Simulation summary

Calculations on Ta₅Zn intermetallic in Cmmm with r²SCAN yield an electronic density of states at the Fermi level N(EF) of 0.97 per eV per atom. With r2SCAN+rVV10, we obtain for LiTl₃U₂Se₆ (lithium thallium uranium selenide) in C2/m an electronic density of states at the Fermi level N(EF) of 0.19 per eV per atom. With r²SCAN, we obtain for Mg₅Au₆ intermetallic in Immm an electronic density of states at the Fermi level N(EF) of 0.27 per eV per atom. With r²SCAN, we obtain for CrTiVTe₄ (chromium titanium vanadium telluride) in Cm an electronic density of states at the Fermi level N(EF) of 0.25 per eV per atom.